Q: What does EV93 give for a neutral oxygen-site vacancy (VO) (site 2 of 2) in rhombohedral Ni3O6Pt (space group R3, rhombohedral) (40-atom supercell)?
A: The total spin magnetic moment of the cell is 0.004 μ_B and the maximum site-projected spin moment is 1.438 μ_B.

Q: What does HSE03 give for MgCuIn4 (space group I4/mcm)?
A: The density of states N(E) averaged over approximately EF ± 0.4 eV is 0.277 states/eV per atom.

Q: What does r2SCAN+rVV10 give for tetragonal Cr4Mo5 (space group I4/mmm, tetragonal)?
A: The density of states N(E) averaged over approximately EF ± 0.4 eV is 0.685 states/eV per atom.

Task: estimate the PBEsol+D3 result for the tetragonal ordered In0.8Ga0.2As (100) surface (space group I-4, tetragonal) (slab thickness = 9.5 Å) (remark: doubtful: it includes the strain energy of another functional's geometry).
Answer: specific surface energy 0.93 J/m2

Task: estimate the r2SCAN-L result for hexagonal C3Ta4Zr (space group P6_3/mmc, hexagonal).
Answer: density of states N(E) averaged over approximately EF ± 0.4 eV 0.499 states/eV per atom

Task: estimate the r2SCAN+D3(BJ) result for AsSeCl (space group P21/m).
Answer: average volume per atom 24.5 A^3/atom

Q: What does hybrid DFT (HSE06) give for a neutral Mn vacancy (site 2 of 3) in Mn3Se4Te2 (space group P3m1) (36-atom cell) (remark: doubtful: the k-mesh, or the interpolation on it, may be too coarse)?
A: The total spin magnetic moment of the cell is 30.1 μ_B.

Q: What does PBEsol+D3(BJ) give for the monoclinic BrCaI2Rb (010) surface (space group P2_1/m, monoclinic) (slab thickness = 9.2 Å)?
A: The VBM depth below vacuum is 5.74 eV.

Q: What does DFT (r2SCAN) give for the orthorhombic Ag4Ge2Sr (100) surface (space group Cmmm, orthorhombic) (slab thickness = 4.4 Å)?
A: The workfunction is 3.52 eV.

Q: What does r2SCAN+D3(BJ) give for a neutral Li interstitial in Hf3TiSSe7 (space group P3m1) (36-atom cell, from the pure elements)?
A: The formation energy E_f is -1.68 eV.

Task: estimate the PET-OMat-S (machine-learned potential) result for a neutral boron interstitial (B_i) in cubic AlNi7 (space group Fm-3m, cubic) (32-atom supercell, Al-rich conditions) (remark: doubtful: the cell's symmetry or starting geometry may have kept it from a lower structure).
Answer: formation energy E_f 0.59 eV

Q: What does DFT (PBEsol) give for a slab model of the (110) surface of HgSb2 (approximately 10 Å thick)?
A: The lattice parameter a is 8.200 Å, the b-axis length is 9.307 Å, the average nearest-neighbor distance is 2.901 Å and the separation of the outermost nuclei along the surface normal is 8.217 Å.

Task: estimate the DFT (PBEsol) result for niobium replacing scandium (NbSc) (site 1 of 2) in hexagonal C2InSc4Sn (space group P-6m2, hexagonal) (site fraction 1/16).
Answer: density of states N(E) averaged over approximately EF ± 0.4 eV 0.494 states/eV per atom

Task: estimate the DFT (LDA) result for tellurium replacing selenium (Te_Se) (next to 1 Sn and 2 Ta) in monoclinic Se8Sn2TaV (space group P2/m, monoclinic) (site fraction 1/16).
Answer: density of states N(E) averaged over approximately EF ± 0.4 eV 0.510 states/eV per atom

Task: estimate the HISS result for the trigonal Co2Rh3Ru (11-20) surface (space group P3m1, trigonal) (slab thickness = 6.6 Å).
Answer: calculated E_gap 0.00 eV

Task: estimate the DFT (r2SCAN) result for tetragonal Nb4NiPt (space group P4mm, tetragonal).
Answer: average volume per atom 16.4 A^3/atom

Task: estimate the rVV10 result for Sn2PtS3Se3 (space group P3m1).
Answer: calculated HOMO-LUMO gap 0.000 eV

Task: estimate the rev-vdW-DF2 result for Au substituting for Ag in Y4Ag (space group I4/m) (1 in 5).
Answer: density of states N(E) averaged over approximately EF ± 0.4 eV 1.335 states/eV per atom

Q: What does DFT (PBEsol) give for iridium replacing germanium (IrGe) in hexagonal Ge3Ti5 (space group P6_3/mcm, hexagonal) (site fraction 1/12)?
A: The density of states N(E) averaged over approximately EF ± 0.4 eV is 0.816 states/eV per atom.

Q: What does DFT (r2SCAN) give for monoclinic Al3GaInSb5 (space group Cm, monoclinic)?
A: The calculated E_gap is 1.00 eV.

Task: estimate the SevenNet-l3i5 (machine-learned potential) result for a neutral Ni vacancy in NiCu4 (space group I4/mmm) (25-atom cell, Ni-rich).
Answer: formation energy E_f 1.00 eV

Q: What does v2-sregTM give for a slab model of the (001) surface of Ga4Ir2Sc3 (approximately 14 Å thick, indexed in the ordered unit cell, with Pb on the outermost Ga sites)?
A: The workfunction is 3.84 eV.

Q: What does HISS give for a (100) film of IrCu (about 11 Å thick ({111} on the underlying cubic axes), with Pt for the outermost Cu)?
A: The density of states N(E) averaged over approximately EF ± 0.2 eV is 0.604 states/eV per atom.

Task: estimate the DFT (PBEsol) result for Zr4N5 (space group C2/m).
Answer: lowest zone-center optical phonon frequency (negative if imaginary) 128.7 1/cm